Computed values

Crystal & Symmetry & Functional & Incompressibility [GPa] \\
\hline
BaPtAs$_2$ & Cmcm, #63 & r2SCAN & 79 \\
Fe$_4$CoAl$_5$ & P4/mmm, #123 & r2SCAN & 144 \\